Computed values

C16H20Mo6N6O22Zn in P-1 by r2SCAN+rVV10 -> calculated least direct gap 2.87 eV
C5H6N3Br in P-1 by hybrid DFT (HSE06) -> calculated least direct gap 3.80 eV, calculated band gap with spin-orbit coupling 3.75 eV
Fr2CdFe(CN)6 in Fm-3m by hybrid DFT (HSE06) -> calculated least direct gap 5.65 eV, calculated band gap with spin-orbit coupling 5.42 eV, calculated least direct gap with spin-orbit coupling 5.62 eV
NaTlPuBr6 in P-31c by r2SCAN+U -> calculated least direct gap 0.75 eV, calculated band gap with spin-orbit coupling 0.89 eV
Rb5Pu2O8(O2)2 in P-1 by DFT (r2SCAN) -> calculated least direct gap 0.39 eV, calculated band gap with spin-orbit coupling 0.31 eV
CsAgAl2Cl8 in P-3 by hybrid DFT (HSE06) -> calculated least direct gap 5.50 eV, calculated band gap with spin-orbit coupling 5.35 eV
La3YS6 in R-3 by hybrid DFT (HSE06) -> calculated least direct gap 3.72 eV, calculated band gap with spin-orbit coupling 3.69 eV
KCeAgS3 in Cmcm by hybrid DFT (HSE06) -> calculated least direct gap 2.10 eV, calculated band gap with spin-orbit coupling 1.81 eV, calculated least direct gap with spin-orbit coupling 1.95 eV
Cs4ThO4 in C2/m by r2SCAN+rVV10 -> calculated least direct gap 2.64 eV, calculated band gap with spin-orbit coupling 2.24 eV
TlInSiF6 in P3m1 by hybrid DFT (HSE06) -> calculated least direct gap 5.04 eV, calculated band gap with spin-orbit coupling 4.64 eV, calculated least direct gap with spin-orbit coupling 4.69 eV
Ba3YInS6 in R-3c by hybrid DFT (HSE06) -> calculated least direct gap 3.63 eV, calculated band gap with spin-orbit coupling 3.46 eV
Pb3MnBr6Cl2 in C2/m by hybrid DFT (HSE06) -> calculated least direct gap 3.81 eV, calculated band gap with spin-orbit coupling 3.00 eV
RbK4CuO2Se in P4/mmm by hybrid DFT (HSE06) -> calculated least direct gap 2.65 eV, calculated band gap with spin-orbit coupling 2.57 eV
BiScSe3 in P21/m by hybrid DFT (HSE06) -> calculated least direct gap 1.90 eV, calculated band gap with spin-orbit coupling 0.84 eV, calculated least direct gap with spin-orbit coupling 1.18 eV
LiAgFeBr5 in C2/c by hybrid DFT (HSE06) -> calculated least direct gap 2.55 eV
K3La2SmTe6 in C2/m by hybrid DFT (HSE06) (remark: 4f levels left out) -> calculated least direct gap 2.53 eV, calculated band gap with spin-orbit coupling 1.85 eV, calculated least direct gap with spin-orbit coupling 2.41 eV